Calculated properties

monoclinic strontium magnesium selenide Sr2Mg3Se5 (P2/m), (001) face by r²SCAN+rVV10 -> ionization potential 6.50 eV
cubic magnesium sulfide MgS2 (Pa-3), (100) face by r2SCAN meta-GGA -> ionization potential 5.83 eV
monoclinic Be2BPN4 (Pc), (010) face by r2SCAN meta-GGA -> ionization potential 6.64 eV
UO2(SO4) (P-1), (100) surface by r²SCAN+rVV10 -> ionization potential 8.66 eV